r2SCAN+rVV10 run on AlCa3LiAs2S2 (P2/m, No. 10) finished: shear modulus = 44 GPa, Young modulus = 105 GPa
DFT (r2SCAN) run on Ti3Cu2O7 (P-1, No. 2) finished: shear modulus = 39 GPa, Young modulus = 103 GPa
DFT (r2SCAN) run on SrGeN2 (I-42d, No. 122) finished: shear modulus = 62 GPa, Young modulus = 159 GPa
DFT (r2SCAN) run on W2Ti2N3 (I4/mmm, No. 139) finished: shear modulus = 193 GPa, Young modulus = 484 GPa
DFT (r2SCAN) run on NaZn2Ta2F15 (R-3c) finished: shear modulus = 13 GPa, Young modulus = 29 GPa
DFT (r2SCAN) run on LiEuN (P42/mmc) finished: shear modulus = 34 GPa, Young modulus = 88 GPa
DFT (r2SCAN) run on Al4W24BaB24As2 (P-42m, No. 111) finished: shear modulus = 119 GPa, Young modulus = 298 GPa
DFT (r2SCAN) run on Zn31PbS32 (P-43m, No. 215) finished: shear modulus = 29 GPa, Young modulus = 78 GPa